First-principles data

Crystal; Space group; System; Method; Workfunction [eV]
(100) Y₅P₄S surface; I4/m; film 8.8 angstroms in thickness; HSE06; 3.29